Computed values

PBEsol+D3 predicts that the point defect V_P (q = 0) (next to 3 Al and 1 Ga) in Ga2AlP3 [P3m1, trigonal] (24-atom supercell, referenced to the pure elements) (remark: doubtful: it includes the strain energy of another functional's geometry) has a formation energy E_f of 4.02 eV.